Computed values

Within Boltzmann equation in r2SCAN, CdAg2GeTe4 [I-42m] (temperature: 300) is found to have a mean width of the phonons, as a share of their frequency, in r2SCAN at 300 K of 5.1 % and a share of the lattice thermal conductivity that is tunnelling between modes at 300 K by the Boltzmann equation in r2SCAN of 8.39 %.
Pb2K2Ge2O7 [P-3] was studied in Boltzmann equation in r2SCAN, where its mean width of the phonons, as a share of their frequency, in r2SCAN at 300 K equals 38.5 %.